Computed values

LaBiSbI$_3$ (No. 143), hydrogen interstitial (H$_{i}$) | r2SCAN+rVV10, against HSE06's band edges | ΔE$_{form}$(H_i, q = +1) at the VBM: 1.41 eV
Ag2HgSnSeS3 (Cm), interstitial H | r2SCAN+rVV10, against HSE06's band edges | ΔE$_{form}$(H_i, q = +1) at the VBM: 0.38 eV
NiOs15As32 (C2/m), interstitial H | r2SCAN, against HSE06's band edges | ΔE$_{form}$(H_i, q = +1) at the VBM: 0.77 eV
CuTaO3 (R-3c), interstitial H | r2SCAN, against HSE06's band edges | ΔE$_{form}$(H_i, q = +1) at the VBM: -0.18 eV
Hg$_2$CdSe$_3$ (No. 9), hydrogen interstitial (H$_{i}$) | r2SCAN+rVV10, against HSE06's band edges | ΔE$_{form}$(H_i, q = +1) at the VBM: 0.64 eV
SbSe$_2$ (No. 12), hydrogen interstitial (H$_{i}$) | r2SCAN+rVV10, against HSE06's band edges | ΔE$_{form}$(H_i, q = +1) at the VBM: 1.00 eV
CdIn$_2$SnAs$_4$ (No. 121), hydrogen interstitial (H$_{i}$) | r2SCAN, against HSE06's band edges | ΔE$_{form}$(H_i, q = +1) at the VBM: 0.91 eV
AsTe$_2$ (No. 5), hydrogen interstitial (H$_{i}$) | r2SCAN+rVV10, against HSE06's band edges | ΔE$_{form}$(H_i, q = +1) at the VBM: 1.21 eV
GeSi$_8$C$_9$ (No. 185), hydrogen interstitial (H$_{i}$) | the study of a defect (r2SCAN+rVV10, against HSE06's band edges) | ΔE$_{form}$(H_i, q = +1) at the VBM: 1.34 eV | defect formation energy at mid-gap under the most favorable growth conditions: 2.81 eV
ordered InSb$_{0.5}$P$_{0.5}$ (No. 122), hydrogen interstitial (H$_{i}$) | r2SCAN, against HSE06's band edges | ΔE$_{form}$(H_i, q = +1) at the VBM: 0.99 eV
Ba$_5$Nb$_2$O$_9$(O$_2$) (No. 15), hydrogen interstitial (H$_{i}$) | r2SCAN, against HSE06's band edges | ΔE$_{form}$(H_i, q = +1) at the VBM: -1.29 eV
InAlSi$_2$Te$_6$ (No. 140), hydrogen interstitial (H$_{i}$) | r2SCAN+rVV10, against HSE06's band edges | ΔE$_{form}$(H_i, q = +1) at the VBM: 1.47 eV
PbSnGe$_2$Se$_4$ (No. 6), hydrogen interstitial (H$_{i}$) | r2SCAN+rVV10, against HSE06's band edges | ΔE$_{form}$(H_i, q = +1) at the VBM: 0.65 eV
AgHg2GaTe4 (I-42m), interstitial H | r2SCAN, against HSE06's band edges | ΔE$_{form}$(H_i, q = +1) at the VBM: 1.01 eV
beta-HgS (F-43m), interstitial H | r2SCAN+rVV10, against HSE06's band edges | ΔE$_{form}$(H_i, q = +1) at the VBM: 0.22 eV
Sc$_2$O$_2$Te (No. 11), hydrogen interstitial (H$_{i}$) | r2SCAN+rVV10, against HSE06's band edges | ΔE$_{form}$(H_i, q = +1) at the VBM: 1.41 eV